{"compound": "rock-salt strontium telluride", "space_group": "Fm-3m", "system": "anion: Te", "method": "r2SCAN", "energy of hydrolysis to H2Te [eV per H₂O]": 0.24}
{"compound": "Ga2AlTe3", "space_group": "C2/m", "system": "anion: Te", "method": "r2SCAN", "energy of hydrolysis to H2Te [eV per H₂O]": -1.36}
{"compound": "hexagonal cadmium telluride", "system": "anion: Te", "method": "r2SCAN+rVV10", "energy of hydrolysis to H2Te [eV per H₂O]": 0.78}
{"compound": "CsDyZnTe3", "space_group": "Cmcm", "system": "anion: Te", "method": "r2SCAN", "energy of hydrolysis to H2Te [eV per H₂O]": -0.48}